[DFT-PBEsol] CaAuZn2Sn in I4mm: density of states within about 0.2 eV of the Fermi level = 0.425 states/eV per atom
[DFT-r2SCAN] NbMnCoGa in F-43m: volume = 12.9 Å³/atom
[r2SCAN-L] Co3N in P-6m2: density of states within about 0.2 eV of the Fermi level = 0.684 states/eV per atom, mean Fermi velocity = 2.465 10⁵ m/s, spin polarisation near the Fermi level = -70.09 %, largest spin moment on one atom = 1.948 μB
[DFT-HSE06] Lu2O2Te in P-3m1, ε_biax = +1% in the (10-10) plane: lattice constant c = 7.157 Å, density = 9.310 g/cm³, mean distance to the nearest neighbour = 2.405 Å, shortest distance from Lu to its first shell of neighbours = 2.230 Å, longest distance from Lu to its first shell of neighbours = 2.281 Å, strain normal to the (10-10) plane = -0.725 %
[DFT-HSE06] ordered MgSiP0.5Sb1.5 in C2: hole mass (harmonic mean over directions) = 0.235 m_e
[HISS+SOC] TiGeSi in P4/mmm, at the lattice parameters of WGeSi: density of states within about 0.2 eV of the Fermi level = 0.592 states/eV per atom
[DFT-r2SCAN] ordered In0.6Al0.4P0.4Sb0.6 in R3m, -1.5% uniaxial strain parallel to [1-100]: lowest optical phonon at the zone centre (negative if imaginary) = 27.30 cm⁻¹
[DFT-HSE06] Cd2ZnSeTeS in Cc: highest zone-centre vibration of the computed cell = 288.7 cm⁻¹, energy of mixing from Cd2ZnSeTe2 and Cd2ZnSeS2 in the Cmc21 structure = 9.087 meV/atom
[DFT-HSE06] CdZn3Te3S in Amm2: theoretical band gap = 1.67 eV
[DFT-PBEsol] HgZn5Se6 in C222: lowest optical phonon at the zone centre (negative if imaginary) = 37.52 cm⁻¹
[HSE03+SOC] Zr3Au2In in P4/mmm: theoretical band gap = 0.00 eV
[PET-OMat-S (machine-learned potential)] CoNi5Al2 in I4/mmm: formation energy = -0.38 eV/atom
[SevenNet-l3i5 (machine-learned potential)] CaInGeH in P3m1 (remark: doubtful: it relaxed to a cell whose proportions differ from the given one's by over 8%): formation energy = -0.28 eV/atom
[DFT-HSE06] CaZr2SeO8 in Cmmm, at the lattice parameters of CaZr2TeO8: lowest optical phonon at the zone centre (negative if imaginary) = 79.66 cm⁻¹
[DFT-PBEsol] EuCo2Ge2 in I4/mmm: lowest optical phonon at the zone centre (negative if imaginary) = 123.2 cm⁻¹
[DFT-PBEsol] LaAgN in P4/nmm: bulk modulus = 102 GPa
[r2SCAN-L] YPd2AlGa2 in P-3m1, at the lattice parameters of YPd2ZnGa2: density of states within about 0.2 eV of the Fermi level = 0.467 states/eV per atom
[DFT-PBEsol] AgGeP in R3m: mean electron effective mass = 0.16 m_e
[PBEsol+SOC] Ca2PtAuP2 in P-6m2, +1.5% biaxial strain in the (001) plane: density of states within about 0.2 eV of the Fermi level = 0.288 states/eV per atom
[DFT-PBEsol] ordered HgS0.25Se0.75 in P-4m2 (remark: doubtful: two programs disagree under PBEsol; metallic, and in good metals electrons carry most of the heat; the lattice part leaves out scattering by electrons, so may be too high): mean lattice thermal conductivity at 300 K = 0.964 W/(m K), lattice thermal conductivity across the c axis at 300 K = 1.002 W/(m K), lattice thermal conductivity along the c axis at 300 K = 0.888 W/(m K), mean lattice thermal conductivity at 300 K with a single isotope of each element = 0.966 W/(m K)
[PET-OMat-S (machine-learned potential)] Mg2Hg5Te7 in R3m: shear modulus (Hill average) = 14.22 GPa, Young's modulus (Hill average) = 37.31 GPa, elastic constant C11 = 56.23 GPa, elastic constant C12 = 23.46 GPa, elastic constant C13 = 19.57 GPa, elastic constant C33 = 59.90 GPa
[DFT-HSE06] Ti2Cd in Fmmm: theoretical band gap = 0.00 eV
[SOGGA] Pd3TeSe5 in R3: volume = 19.6 Å³/atom
[DD-r2SCANH] SiCN2 in Pmn2_1, ε_biax = +2% in the (001) plane: theoretical band gap = 3.42 eV